Computed values

At the optB86b-vdW level, Ti3Ta2NbFe3Ru3 (space group Cmm2) (remark: doubtful: it includes the strain energy of another functional's geometry) shows a heat of formation of -0.42 eV per atom.
According to PET-OMat-S (machine-learned potential), trigonal Zn$_2$Pd$_2$MgSr (space group No. 164) has a heat of formation of -0.55 eV per atom.
At the PET-OMAD-S (machine-learned potential) level, hexagonal SrKSb (space group No. 194) shows a heat of formation of -0.80 eV per atom.
According to revTPSS, Li2ThGeS4 (space group P2/m) (remark: doubtful: it includes the strain energy of another functional's geometry) has a heat of formation of -1.32 eV per atom.
According to MS-B86bl, rhombohedral AlPt$_2$Y (space group No. 166) (remark: doubtful: it includes the strain energy of another functional's geometry) has a heat of formation of -1.15 eV per atom.
According to r²SCAN, cubic GaTi$_6$Sb (space group No. 200) has a heat of formation of -0.38 eV per atom.
At the rev-vdW-DF2 level, Ag2HfSe3 (space group Imm2) shows a heat of formation of -0.56 eV per atom.
According to r2SCAN+D3(BJ), monoclinic LiH$_3$S$_2$ (space group No. 12) has a heat of formation of -0.53 eV per atom.
According to HSE, PdAuPtSn2 (space group P3m1) has a heat of formation of -0.47 eV per atom.
At the LAK level, tetragonal MgKAs (space group No. 129) (remark: doubtful: it includes the strain energy of another functional's geometry) shows a heat of formation of -0.77 eV per atom.
At the r2SCAN+D3(BJ) level, trigonal InSbSSe$_2$ (space group No. 156) shows a heat of formation of -0.52 eV per atom.
At the AM05 level, monoclinic NbLaSr$_2$O$_6$ (space group No. 12) shows a heat of formation of -3.18 eV per atom.